Computed values

Compound	Space group	Case	Theory	Mean atomic volume [Å3/atom]
beryllium selenide (BeSe)	P4/nmm, no. 129	ε_[100] = -0.5%, uniaxial	GFN1-xTB (tight binding)	19
bismuth indium sulfide (BiInS3)	P2_1/m, no. 11	-	DFT-r2SCAN	26
ε1-Cu3Ge	Pmmn	+0.75% biaxial strain in the (001) plane	r2SCAN+SOC	12
barium gallium niobium oxide (Ba2GaNbO6)	Fm-3m, no. 225	(111)-plane biaxial strain: +3%	DFT-PBEsol	13